First-principles data

LaIn2 (Imma) | r2SCAN meta-GGA | shear elastic modulus 33 GPa | Young's modulus 82 GPa
Cd30SnSe21S11 (Cm) | r2SCAN+rVV10 | shear elastic modulus 15 GPa | Young's modulus 40 GPa
CuGeO3 (Pmmn, #59) | r2SCAN+U+rVV10 | shear elastic modulus 33 GPa | Young's modulus 86 GPa
N11Tb6Zr6 (Cm, #8) | r2SCAN meta-GGA | shear elastic modulus 136 GPa | Young's modulus 331 GPa
Ir2OTi3V (Fd-3m, #227) | GGA-PBEsol | shear elastic modulus 99 GPa | Young's modulus 262 GPa
Al3Cr4O12Ti (R-3, #148) | r2SCAN meta-GGA | shear elastic modulus 112 GPa | Young's modulus 289 GPa
Ni8Ti7TaO24 (R3) | r2SCAN meta-GGA | shear elastic modulus 83 GPa | Young's modulus 219 GPa
Ni2Sn (P63/mmc) | GGA-PBEsol | shear elastic modulus 43 GPa | Young's modulus 120 GPa
Co3SeS5 (P21) | r2SCAN meta-GGA | shear elastic modulus 62 GPa | Young's modulus 158 GPa
KAlSiTeSe3 (P1) | r2SCAN+rVV10 | shear elastic modulus 12 GPa | Young's modulus 29 GPa
CaNi4Si4Y (Cmmm, #65) | r2SCAN meta-GGA | shear elastic modulus 70 GPa | Young's modulus 178 GPa
AgGa7Gd8O24 (P2_1/c, #14) | r2SCAN meta-GGA | shear elastic modulus 78 GPa | Young's modulus 205 GPa
Mg2Pt23Ti3 (Pmmm, #47) | r2SCAN meta-GGA | shear elastic modulus 94 GPa | Young's modulus 250 GPa
As2KMnZn (I-4m2, #119) | r2SCAN meta-GGA | shear elastic modulus 19 GPa | Young's modulus 47 GPa
CeCs3O8P2 (P-3m1, #164) | r2SCAN+U | shear elastic modulus 20 GPa | Young's modulus 53 GPa
HfN2Tm (Fd-3m, #227) | r2SCAN meta-GGA | shear elastic modulus 177 GPa | Young's modulus 424 GPa
Pd3Th (Pm-3m, #221) | r2SCAN meta-GGA | shear elastic modulus 35 GPa | Young's modulus 97 GPa
InMnPd2 (Fm-3m, #225) | r2SCAN meta-GGA | shear elastic modulus 34 GPa | Young's modulus 95 GPa
Sc2GaAs (Cmcm) | r2SCAN meta-GGA | shear elastic modulus 53 GPa | Young's modulus 132 GPa
MgRb2Se2SiTe2 (Fmm2, #42) | r2SCAN+rVV10 | shear elastic modulus 13 GPa | Young's modulus 33 GPa
Nb4Pb2Ta19 (I4/m, #87) | r2SCAN meta-GGA | shear elastic modulus 53 GPa | Young's modulus 146 GPa
Ge7O20V3 (Cmmm, #65) | r2SCAN+U | shear elastic modulus 145 GPa | Young's modulus 365 GPa
CaO4Pt3 (Pm-3n, #223) | r2SCAN meta-GGA | shear elastic modulus 60 GPa | Young's modulus 164 GPa
CsFe2Os2Sc6Te2 (P4/mmm, #123) | r2SCAN meta-GGA | shear elastic modulus 28 GPa | Young's modulus 69 GPa